Hg2AsI (R3m, No. 160) by DFT (PBE) -> mean density of states in a window of roughly ±0.4 eV centred on EF 0.104 states/eV per atom
CSi3 (R3m, No. 160), In dopant on a Si site (next to 3 C), 1 in 21 by DFT (PBE) -> mean density of states in a window of roughly ±0.4 eV centred on EF 0.143 states/eV per atom
β-InSe, atomically thin sheet, 3 layers by rVV10 -> ionisation energy 5.63 eV
LuGaO3 (C2/m, No. 12) by DFT (PBEsol) -> lattice parameter a 13.12 Å, unit-cell parameter b 3.288 Å, unit-cell edge length c 6.082 Å
In3P2Sb (I-4m2), (100) surface, 8.8 Å film by HSEsol -> ionisation energy 5.16 eV
GeHfSn2O8 (P-4m2) by DFT (PBEsol) -> CBM effective mass 0.70 m_e
(101)-oriented SrCo2As2 surface (I4/mmm, No. 139), 7.4 Å film by optB88-vdW -> mean density of states in a window of roughly ±0.2 eV centred on EF 0.551 states/eV per atom
ZrSnS4 (P2/m, No. 10), atomically thin sheet, 1 layer by PBE+D3(BJ) -> cleavage energy 0.35 J m-2